Simulation summary

At the r2SCAN meta-GGA level, the (11-20) surface plane of CrNbC2 [P-6m2] (8.7 Å thick) (remark: doubtful) shows a work function Φ of 3.81 eV.
At the DFT-LDA level, the (100) surface plane of theta-Al2O3 (11.6 Å thick) shows an ionisation energy of 7.16 eV.
At the PBE+D3 level, the (101) surface of KAlTe2 [I4/mcm] (8.0 Å film) shows an ionisation energy of 4.72 eV.
According to r2SCAN meta-GGA, In4GaAs5 [Cm] has a unit cell dimension a of 7.374 angstrom, a unit-cell parameter b of 4.277 angstrom, a unit-cell parameter c of 17.53 angstrom, a density ρ of 5.481 g/cm3, an avg. NN distance rNN of 2.585 angstrom and a mean In–neighbor distance (4 nearest neighbors) of 2.630 angstrom.
At the DFT (PBE) level, the (001) surface plane of fcc Co (7.0 Å thick) shows a net magnetic moment μ of 1.74 Bohr magnetons per atom.
At the MACE-MPA-0 (machine-learned potential) level, FeMoSi2 [P2_1] shows a volume of 13.0 Å^3/atom.
At the DFT (PBEsol) level, substitutional In on the Si site (InSi) (site 1 of 4) in Si6C5Ge [Pmm2] (1 of 24 replaced) shows a substitutional energy of 1.93 eV.
At the DFT (PBEsol) level, the (11-20) surface plane of InGaPSb [R3m] (8.4 Å thick) shows a surface formation energy of 0.32 J/m^2.